Calculations on Sr4N2S (space group Cmcm) with r²SCAN+SOC (remark: The undoped crystal's own electrons and holes change the coefficient by 10 μV/K or more up to 10¹⁹ per cm³ at 900 K, and the second set's often at heavier doping and lower temperature too. Those values, of which some even have their sign reversed, hang on the gap, and on giving electrons and holes the same relaxation time. r2SCAN usually makes a gap too narrow. HSE06 gives these bands a gap of 1.32 eV) yield a number density of carriers of each sign without doping at 600 K of 1.4e+16 cm⁻³ and a number density of carriers of each sign without doping at 900 K of 5.5e+17 cm⁻³.
Calculations on CdRhF6 (space group R-3) with DFT (r2SCAN) yield a vibrational Helmholtz free energy at 50 K of 50 meV/atom, a vibrational Helmholtz free energy at 100 K of 46 meV/atom, a vibrational Helmholtz free energy at 200 K of 32 meV/atom, a vibrational Helmholtz free energy at 298 K of 8 meV/atom, a vibrational Helmholtz free energy at 600 K of -103 meV/atom and a vibrational Helmholtz free energy at 1000 K of -307 meV/atom.
Calculations on SrSnWO6 (space group P-31c) with hybrid DFT (HSE06) yield a high-frequency relative permittivity of 3.67, a refractive index (RI) of 1.92, a birefringence δ of 0.275, an electronic zero-frequency reflectivity R(0) of 0.099 and an electronic polarizability of 14.7 Å³ per formula unit.
With DFT (r2SCAN), we obtain for AgRh(PO4)2 (space group P-1) a dω/dP of the highest-frequency phonon of 3.7 cm-1/GPa, a γi of the highest-frequency mode of 0.21, a minimum of −∂ln ωi/∂ln V over modes with ωi ≥ 50 cm-1 of 0.0 and a modulus of volume elasticity of 62 GPa.
Calculations on SrMgZn2F8 (space group Cmmm) with DFT (r2SCAN) (remark: has imaginary modes; without LO-TO splitting) yield a highest Γ-point phonon frequency of 511 1/cm.
With DFT (r2SCAN), we obtain for La2Al4O9 (space group Pbam) a calculated bandgap of 4.3 eV.
With PBEsol on HSE06 bands, we obtain for free carriers (electrons) in 2H-SnS2 (remark: The power factor isn't converged with the carriers' mesh of wavevectors) a maximum phonon energy of 43 meV.
Calculations on YSiF7 (space group P21) with DFT (r2SCAN) yield a largest linear electro-optic coefficient of 1.11 pm/V, a (n³r)_max of 3.42 pm/V and a maximum electro-optic figure of merit n³r/ε (ε along the field) of 0.51 pm/V.